formula & symmetry & system & functional & calculated electronic band gap [eV] & lab value \\
\hline
CoBi & P63/mmc & - & r2SCAN & 0.0 & CoBi (phase not stated): band gap 0 eV (a metal, no gap) \\
YScAlN3 & P3m1 & - & HSE06 & 1.3 & - \\
MgAlCH & P4/mmm & [110] axis strained by +1.5%, remaining dimensions unchanged & PBE+D3 & 0.0 & - \\
Ga3As2Sb & Imm2 & - & HSE06@PBE & 0.8 & - \\
CaTiO3 & P4mm & - & GW (G₀W₀@LDA) & 4.2 & CaTiO3 (perovskite, Pnma): band gap 3.5 eV (approximate) \\
WMoO6 & P4cc & -0.8% biaxial strain in the (001) plane & PBE & 0.9 & - \\
Na2Be3S4 & P-6m2 & +2.4% biaxial strain parallel to (0001), zero out-of-plane strain & rSCAN & 2.9 & - \\
SnSi2Ge3 & Cc & +1.5% biaxial strain in the (001) plane & HSE06@PBE & 0.7 & - \\